Calculated properties

PET-OMat-S (machine-learned potential) run on tetragonal Pt8Ta in I4/mmm, -0.8% uniaxial deformation along [100] finished: lowest optical-branch frequency at the BZ center (negative for an imaginary mode) = 92.80 cm-1
PET-OMat-S (machine-learned potential) run on In4BAs4Sb in R3m finished: lowest optical-branch frequency at the BZ center (negative for an imaginary mode) = 22.60 cm-1
DFT-HSE06 run on tetragonal Cd2GaLiO4 in I-42m finished: lowest optical-branch frequency at the BZ center (negative for an imaginary mode) = 110.2 cm-1
r2SCAN+rVV10 run on trigonal CdSnTe2 in P3m1, cell parameters taken from SnZnTe2 finished: lowest optical-branch frequency at the BZ center (negative for an imaginary mode) = 13.53 cm-1